First-principles data

Task: estimate the DFT-r2SCAN result for substitutional yttrium on the strontium site (15-fold site) in Sr3Cu4Al2 (C2/m) (1 in every 9 substituted).
Answer: a 11.12 Å, unit-cell parameter b 4.334 Å, lattice constant c 8.497 Å, average distance from the impurity site to the 15 nearest atoms 3.420 Å and ΔV_atom/V_atom -2.505 %

Task: estimate the DFT-HSE06 result for KBiSe2 (R3m).
Answer: a 4.251 Å, lattice constant c 23.59 Å, calculated density 5.479 g/cm3, mean nearest-neighbour distance 3.048 Å and shortest interatomic distance 2.957 Å

Task: estimate the DFT-r2SCAN result for substitutional gold on the ruthenium site (site 2 of 3) in La2Ru5Si4 (Fmmm) (20% Au-doped).
Answer: a 5.814 Å, unit-cell parameter b 9.968 Å, lattice constant c 13.59 Å, average distance from the impurity site to the 4 nearest atoms 2.528 Å and ΔV_atom/V_atom 1.742 %

Q: What does r2SCAN+D3(BJ) give for AgGeSeS2 (C2/m)?
A: The a is 13.13 Å, the unit-cell parameter b is 3.537 Å, the lattice constant c is 9.932 Å, the calculated density is 4.669 g/cm3, the mean nearest-neighbour distance is 2.307 Å and the conventional unit cell angle β is 93.38 °.

Q: What does DFT-PBEsol give for substitutional zirconium on the vanadium site (12-fold site) in V3Mo3B4 (C2) (1 in every 9 substituted)?
A: The a is 8.276 Å, the unit-cell parameter b is 8.312 Å, the lattice constant c is 3.094 Å, the average distance from the impurity site to the 12 nearest atoms is 2.612 Å and the ΔV_atom/V_atom is 2.467 %.

Q: What does DFT-r2SCAN give for V substituting for Mo in La2MoO6 (P21/c) (1 in 4)?
A: The a is 5.545 Å, the unit-cell parameter b is 6.285 Å, the lattice constant c is 9.035 Å, the average distance from the impurity site to the 6 nearest atoms is 1.867 Å and the ΔV_atom/V_atom is -1.276 %.

Task: estimate the DFT-r2SCAN result for substitutional vanadium on the molybdenum site in Ta3MoAsP3 (Amm2) (25% V-doped).
Answer: a 3.298 Å, unit-cell parameter b 6.652 Å, lattice constant c 11.52 Å, average distance from the impurity site to the 6 nearest atoms 2.483 Å and ΔV_atom/V_atom -0.372 %

Q: What does DFT-r2SCAN give for Ni substituting for In in InN (F-43m) (3.7% Ni)?
A: The a is 4.979 Å, the average distance from the impurity site to the 4 nearest atoms is 1.982 Å and the ΔV_atom/V_atom is -1.176 %.